DFT results

The band of the umbrella of CH3 bonded to Si (2 modes per cell) at the reacting site before the step O-H* + SiMe3(NMe2) → O-SiMe3* + HNMe2 on α-cristobalite SiO2(101) with 2.4 OSiMe3 and 2.4 OH per nm² (1.6 nm² cell) was studied in PBEsol (remark: not checked against measurements; one of several forms of this termination), where its infrared intensity (per cell, field normal to the surface) equals 2.2 km/mol.